DFT results

crystal & case & method & remark & difference of the Se 3d binding energy from that of gaseous H2Se (the solid's counted from the valence band maximum of amorphous Si3N4, and the gas's from the vacuum level) [eV] \\
\hline
SiO2 with an underlying Si3N4 layer & added Se atom (bonded to 2 Si at 2.19 to 2.23 Å with an angle of 98°; 5.6 Å into the amorphous Si3N4 from the interface) at an N dangling bond (backed by two Si) with Se in place of the N (charge 0; 5.6 Å into the amorphous Si3N4 from the interface) in a stack & r2SCAN ΔSCF on HSE06 geometries & atoms' shifts narrowly missed their lab check; one small model of the interface & -8.95 \\